Computed values

With r2SCAN+rVV10 and r2SCAN, we obtain for rock-salt SrSe (Fm-3m) a strongest infrared line of 140 cm-1, a strongest infrared line's intensity of 387 km/mol, a total infrared intensity of 387 km/mol and a highest polar longitudinal frequency of 206 cm-1. When it is measured, the zone-centre LO phonon is 201 cm⁻¹.
Calculations on orthorhombic HgSrGeSe₄ (Ama2) (absolute temperature 300 K) with r2SCAN+rVV10 yield a frequency below which heat is carried (50%) of 31 cm-1 and a frequency below which heat is carried (90%) of 80 cm-1.